Calculated properties

UPdSb [P63/mmc] by r2SCAN (remark: doubtful: this method may have relaxed the cell to another structure than the given one) -> volume 21.1 Å³/atom
HfAuF6 [R-3] by PBEsol (remark: doubtful: it relaxed to a cell whose proportions differ from the given one's by over 8%) -> volume 17.0 Å³/atom
nickel dioxide [Fm-3m, cubic] by rVV10 -> volume 8.9 Å³/atom
ordered BaMg$_{0.75}$Zn$_{0.25}$ [P4/mmm, tetragonal], +1.2% isotropic strain within the (001) plane by LDA -> volume 35.7 Å³/atom
AlMo5W3 [Imm2] by PET-OMat-S (machine-learned potential) -> volume 15.8 Å³/atom
Rb$_3$NiO$_2$ [P4$_2$/mnm, tetragonal], ferromagnetic order by PBEsol -> volume 23.5 Å³/atom
vacancy-ordered double perovskite cesium tellurium iodide by PBEsol -> volume 43.4 Å³/atom
WRu3 [Pm-3m] by GAM -> volume 14.2 Å³/atom
CuAg$_2$Sn$_4$ [C2/m, monoclinic] by optB88-vdW -> volume 23.3 Å³/atom
Pd2Se3 [R-3m] by r2SCAN+rVV10 -> volume 19.6 Å³/atom
Li$_2$MgBr$_4$ [Cmmm, orthorhombic] by r2SCAN -> volume 23.4 Å³/atom
Li$_3$BiSe$_4$ [I-42m, tetragonal] by PBEsol -> volume 25.3 Å³/atom